Task: estimate the r2SCAN + Boltzmann transport with a constant relaxation time result for Nb3PbS6 (P6_3/mcm) (r2SCAN structure) (remark: this method missed its lab check on Hall coefficients for a constant mean free path; so anisotropic that a polycrystal's value can lie far from the mean; numerically unsure, as it hardly conducts in one direction).
Answer: weak-field ordinary Hall coefficient at 295 K with the magnetic field along the a axis 4.98 ×10⁻¹⁰ m³/C, low-field ordinary Hall coeff. (295 K, B ∥ c, n-type negative) 14.7 ×10⁻¹⁰ m³/C and orientation-averaged normal Hall coefficient at 295 K (low field, negative for n-type conduction) 8.23 ×10⁻¹⁰ m³/C

Q: What does HSE06 + Boltzmann transport with a constant relaxation time give for CsCl-type RhLu (r2SCAN structure) (remark: the same calculation in r2SCAN missed its lab check on Hall coefficients for a constant mean free path; the mean Hall coefficient's sign depends on the scattering that is assumed)?
A: The ordinary low-field Hall coefficient RH at 295 K (negative for electrons) is 2.96 ×10⁻¹⁰ m³/C.

Q: What does PBEsol + Boltzmann transport with a constant mean free path give for YNiAl4 (Cmcm) (r2SCAN structure, axes a < c < b) (remark: the same calculation in r2SCAN missed its lab check; so anisotropic that a polycrystal's value can lie far from the mean)?
A: The weak-field ordinary Hall coefficient at 295 K with the magnetic field along the a axis is 4.31 ×10⁻¹⁰ m³/C, the ordinary Hall coefficient R0 at 295 K in a weak field parallel to b (negative for electron-like carriers) is 1.20 ×10⁻¹⁰ m³/C, the low-field ordinary Hall coeff. (295 K, B ∥ c, n-type negative) is 2.31 ×10⁻¹⁰ m³/C and the orientation-averaged normal Hall coefficient at 295 K (low field, negative for n-type conduction) is 2.60 ×10⁻¹⁰ m³/C.

Task: estimate the HSE06 + Boltzmann transport with a constant relaxation time result for GaCa (Cmcm) (r2SCAN structure, axes a < c < b) (remark: the same calculation in r2SCAN missed its lab check on Hall coefficients for a constant mean free path; the lattice has imaginary phonons at 295 K in one or more functionals; so anisotropic that a polycrystal's value can lie far from the mean).
Answer: weak-field ordinary Hall coefficient at 295 K with the magnetic field along the a axis 7.91 ×10⁻¹⁰ m³/C, ordinary Hall coefficient R0 at 295 K in a weak field parallel to b (negative for electron-like carriers) -1.81 ×10⁻¹⁰ m³/C, low-field ordinary Hall coeff. (295 K, B ∥ c, n-type negative) -0.293 ×10⁻¹⁰ m³/C and orientation-averaged normal Hall coefficient at 295 K (low field, negative for n-type conduction) 1.94 ×10⁻¹⁰ m³/C

Q: What does HSE06 + Boltzmann transport with a constant relaxation time give for Rb (Im-3m) (r2SCAN structure) (remark: the same calculation in r2SCAN missed its lab check on Hall coefficients for a constant mean free path)?
A: The ordinary low-field Hall coefficient RH at 295 K (negative for electrons) is -5.90 ×10⁻¹⁰ m³/C.

Task: estimate the PBEsol + Boltzmann transport with a constant relaxation time result for Ni3Pb2S2 (R-3m) (r2SCAN structure) (remark: the same calculation in r2SCAN missed its lab check on Hall coefficients for a constant mean free path).
Answer: weak-field ordinary Hall coefficient at 295 K with the magnetic field along the a axis -22.1 ×10⁻¹⁰ m³/C, low-field ordinary Hall coeff. (295 K, B ∥ c, n-type negative) -22.1 ×10⁻¹⁰ m³/C and orientation-averaged normal Hall coefficient at 295 K (low field, negative for n-type conduction) -22.1 ×10⁻¹⁰ m³/C

Q: What does r2SCAN + Boltzmann transport with a constant relaxation time give for Ga9Rh2 (P2_1/c) (r2SCAN structure, axes b < a < c) (remark: this method missed its lab check on Hall coefficients for a constant mean free path)?
A: The orientation-averaged normal Hall coefficient at 295 K (low field, negative for n-type conduction) is 2.31 ×10⁻¹⁰ m³/C.

Task: estimate the PBEsol + Boltzmann transport with a constant relaxation time result for Cu3Pt (Pm-3m) (r2SCAN structure) (remark: the same calculation in r2SCAN missed its lab check on Hall coefficients for a constant mean free path; the mean Hall coefficient's sign depends on the scattering that is assumed).
Answer: ordinary low-field Hall coefficient RH at 295 K (negative for electrons) -0.473 ×10⁻¹⁰ m³/C

Q: What does RPBE + Boltzmann transport with electron-phonon scattering give for ε-ZrH2 (I4/mmm) (remark: the same calculation in r2SCAN missed its lab check on Hall coefficients for a constant mean free path)?
A: The weak-field ordinary Hall coefficient at 295 K with the magnetic field along the a axis is -5.56 ×10⁻¹⁰ m³/C, the low-field ordinary Hall coeff. (295 K, B ∥ c, n-type negative) is -13.0 ×10⁻¹⁰ m³/C, the orientation-averaged normal Hall coefficient at 295 K (low field, negative for n-type conduction) is -8.03 ×10⁻¹⁰ m³/C and the phonon-limited μH at 295 K (from directional averages) is 51 cm² V⁻¹ s⁻¹.

Task: estimate the r2SCAN + Boltzmann transport with a constant relaxation time result for RuLuB4 (Pbam) (r2SCAN structure, axes c < a < b) (remark: this method missed its lab check on Hall coefficients for a constant mean free path).
Answer: weak-field ordinary Hall coefficient at 295 K with the magnetic field along the a axis -4.20 ×10⁻¹⁰ m³/C, ordinary Hall coefficient R0 at 295 K in a weak field parallel to b (negative for electron-like carriers) -4.67 ×10⁻¹⁰ m³/C, low-field ordinary Hall coeff. (295 K, B ∥ c, n-type negative) -9.12 ×10⁻¹⁰ m³/C and orientation-averaged normal Hall coefficient at 295 K (low field, negative for n-type conduction) -6.00 ×10⁻¹⁰ m³/C

Task: estimate the PBEsol + Boltzmann transport with a constant relaxation time result for Ni12Ca2As7 (P-6) (r2SCAN structure) (remark: the same calculation in r2SCAN missed its lab check on Hall coefficients for a constant mean free path; the mean Hall coefficient's sign depends on the scattering that is assumed; so anisotropic that a polycrystal's value can lie far from the mean).
Answer: weak-field ordinary Hall coefficient at 295 K with the magnetic field along the a axis 2.15 ×10⁻¹⁰ m³/C, low-field ordinary Hall coeff. (295 K, B ∥ c, n-type negative) -4.04 ×10⁻¹⁰ m³/C and orientation-averaged normal Hall coefficient at 295 K (low field, negative for n-type conduction) 0.086 ×10⁻¹⁰ m³/C

Task: estimate the r2SCAN + SOC + Boltzmann transport with a constant mean free path result for LaAg3Al2 (P6/mmm) (r2SCAN structure) (remark: the same calculation in r2SCAN missed its lab check).
Answer: weak-field ordinary Hall coefficient at 295 K with the magnetic field along the a axis 1.39 ×10⁻¹⁰ m³/C, low-field ordinary Hall coeff. (295 K, B ∥ c, n-type negative) 3.36 ×10⁻¹⁰ m³/C and orientation-averaged normal Hall coefficient at 295 K (low field, negative for n-type conduction) 2.05 ×10⁻¹⁰ m³/C

Task: estimate the r2SCAN + SOC + Boltzmann transport with a constant mean free path result for HfSiTe (P4/nmm) (r2SCAN structure) (remark: the same calculation in r2SCAN missed its lab check; without dispersion, so weakly bound layers or chains may lie too far apart; so anisotropic that a polycrystal's value can lie far from the mean).
Answer: weak-field ordinary Hall coefficient at 295 K with the magnetic field along the a axis -8.90 ×10⁻¹⁰ m³/C, low-field ordinary Hall coeff. (295 K, B ∥ c, n-type negative) 0.561 ×10⁻¹⁰ m³/C and orientation-averaged normal Hall coefficient at 295 K (low field, negative for n-type conduction) -5.75 ×10⁻¹⁰ m³/C

Task: estimate the r2SCAN + Boltzmann transport with a constant mean free path result for Zn2Sc (P6_3/mmc) (r2SCAN structure) (remark: this method missed its lab check; the bands' parts of the mean Hall coefficient nearly cancel, so unequal scattering could change even its sign).
Answer: weak-field ordinary Hall coefficient at 295 K with the magnetic field along the a axis -1.27 ×10⁻¹⁰ m³/C, low-field ordinary Hall coeff. (295 K, B ∥ c, n-type negative) -2.10 ×10⁻¹⁰ m³/C and orientation-averaged normal Hall coefficient at 295 K (low field, negative for n-type conduction) -1.55 ×10⁻¹⁰ m³/C

Q: What does HSE06 + Boltzmann transport with a constant relaxation time give for PdMgY (P-62m) (r2SCAN structure) (remark: the same calculation in r2SCAN missed its lab check on Hall coefficients for a constant mean free path; the mean Hall coefficient's sign depends on the scattering that is assumed; so anisotropic that a polycrystal's value can lie far from the mean)?
A: The weak-field ordinary Hall coefficient at 295 K with the magnetic field along the a axis is -0.848 ×10⁻¹⁰ m³/C, the low-field ordinary Hall coeff. (295 K, B ∥ c, n-type negative) is -9.55 ×10⁻¹⁰ m³/C and the orientation-averaged normal Hall coefficient at 295 K (low field, negative for n-type conduction) is -3.75 ×10⁻¹⁰ m³/C.

Task: estimate the r2SCAN + Boltzmann transport with a constant relaxation time result for CuHf4Si4 (C2/m) (r2SCAN structure, axes b < c < a) (remark: this method missed its lab check on Hall coefficients for a constant mean free path).
Answer: orientation-averaged normal Hall coefficient at 295 K (low field, negative for n-type conduction) 8.13 ×10⁻¹⁰ m³/C

Q: What does LAK + Boltzmann transport with a constant mean free path give for Hf2Be17 (R-3m) (r2SCAN structure) (remark: the same calculation in r2SCAN missed its lab check)?
A: The weak-field ordinary Hall coefficient at 295 K with the magnetic field along the a axis is 3.27 ×10⁻¹⁰ m³/C, the low-field ordinary Hall coeff. (295 K, B ∥ c, n-type negative) is 1.89 ×10⁻¹⁰ m³/C and the orientation-averaged normal Hall coefficient at 295 K (low field, negative for n-type conduction) is 2.81 ×10⁻¹⁰ m³/C.

Q: What does r2SCAN + Boltzmann transport with a constant relaxation time give for Cu2ZrP2 (P-3m1) (r2SCAN structure) (remark: this method missed its lab check on Hall coefficients for a constant mean free path; the mean Hall coefficient's sign depends on the scattering that is assumed)?
A: The weak-field ordinary Hall coefficient at 295 K with the magnetic field along the a axis is -4.51 ×10⁻¹⁰ m³/C, the low-field ordinary Hall coeff. (295 K, B ∥ c, n-type negative) is 22.1 ×10⁻¹⁰ m³/C and the orientation-averaged normal Hall coefficient at 295 K (low field, negative for n-type conduction) is 4.36 ×10⁻¹⁰ m³/C.

Q: What does r2SCAN + SOC + Boltzmann transport with a constant mean free path give for CuZrSiAs (P4/nmm) (r2SCAN structure) (remark: the same calculation in r2SCAN missed its lab check; a component's sign depends on the scattering that is assumed; so anisotropic that a polycrystal's value can lie far from the mean)?
A: The weak-field ordinary Hall coefficient at 295 K with the magnetic field along the a axis is -9.68 ×10⁻¹⁰ m³/C, the low-field ordinary Hall coeff. (295 K, B ∥ c, n-type negative) is -0.983 ×10⁻¹⁰ m³/C and the orientation-averaged normal Hall coefficient at 295 K (low field, negative for n-type conduction) is -6.78 ×10⁻¹⁰ m³/C.

Q: What does HSE06 + Boltzmann transport with a constant mean free path give for Rh2CaSi2 (I4/mmm) (r2SCAN structure) (remark: the same calculation in r2SCAN missed its lab check; the mean Hall coefficient's sign depends on the scattering that is assumed)?
A: The weak-field ordinary Hall coefficient at 295 K with the magnetic field along the a axis is 1.95 ×10⁻¹⁰ m³/C, the low-field ordinary Hall coeff. (295 K, B ∥ c, n-type negative) is -2.38 ×10⁻¹⁰ m³/C and the orientation-averaged normal Hall coefficient at 295 K (low field, negative for n-type conduction) is 0.510 ×10⁻¹⁰ m³/C.

Q: What does PBEsol + Boltzmann transport with a constant mean free path give for PtMgSr (Pnma) (r2SCAN structure, axes b < a < c) (remark: the same calculation in r2SCAN missed its lab check; the mean Hall coefficient's sign depends on the scattering that is assumed)?
A: The weak-field ordinary Hall coefficient at 295 K with the magnetic field along the a axis is -3.02 ×10⁻¹⁰ m³/C, the ordinary Hall coefficient R0 at 295 K in a weak field parallel to b (negative for electron-like carriers) is 1.05 ×10⁻¹⁰ m³/C, the low-field ordinary Hall coeff. (295 K, B ∥ c, n-type negative) is -3.11 ×10⁻¹⁰ m³/C and the orientation-averaged normal Hall coefficient at 295 K (low field, negative for n-type conduction) is -1.69 ×10⁻¹⁰ m³/C.

Q: What does HSE06 + Boltzmann transport with a constant relaxation time give for Nb3B3C (Cmcm) (r2SCAN structure, axes c < a < b) (remark: the same calculation in r2SCAN missed its lab check on Hall coefficients for a constant mean free path; so anisotropic that a polycrystal's value can lie far from the mean)?
A: The weak-field ordinary Hall coefficient at 295 K with the magnetic field along the a axis is -7.39 ×10⁻¹⁰ m³/C, the ordinary Hall coefficient R0 at 295 K in a weak field parallel to b (negative for electron-like carriers) is -2.56 ×10⁻¹⁰ m³/C, the low-field ordinary Hall coeff. (295 K, B ∥ c, n-type negative) is -5.12 ×10⁻¹⁰ m³/C and the orientation-averaged normal Hall coefficient at 295 K (low field, negative for n-type conduction) is -5.02 ×10⁻¹⁰ m³/C.

Task: estimate the HSE06 + Boltzmann transport with a constant mean free path result for WGe2 (Pnma) (r2SCAN structure, axes b < a < c) (remark: the same calculation in r2SCAN missed its lab check; a component's sign depends on the scattering that is assumed).
Answer: weak-field ordinary Hall coefficient at 295 K with the magnetic field along the a axis 36.5 ×10⁻¹⁰ m³/C, ordinary Hall coefficient R0 at 295 K in a weak field parallel to b (negative for electron-like carriers) -48.2 ×10⁻¹⁰ m³/C, low-field ordinary Hall coeff. (295 K, B ∥ c, n-type negative) -19.6 ×10⁻¹⁰ m³/C and orientation-averaged normal Hall coefficient at 295 K (low field, negative for n-type conduction) -10.4 ×10⁻¹⁰ m³/C

Task: estimate the r2SCAN + Boltzmann transport with a constant relaxation time result for B2 GaRh (r2SCAN structure) (remark: this method missed its lab check on Hall coefficients for a constant mean free path; the mean Hall coefficient's sign depends on the scattering that is assumed).
Answer: ordinary low-field Hall coefficient RH at 295 K (negative for electrons) 0.631 ×10⁻¹⁰ m³/C